DFT results

## ScN, (110)-oriented film, approximately 10 Å thick, with Ti on the outermost Sc sites
PBEsol results
density of states within about 0.2 eV of the Fermi level: 0.403 states/eV per atom
spin polarisation near the Fermi level: 39.38 %
largest spin moment on one atom: 0.335 μB

## ReSSe [P-3m1], two-dimensional structure, N = 3 layers
r2SCAN+rVV10 results
density of states within about 0.2 eV of the Fermi level: 0.606 states/eV per atom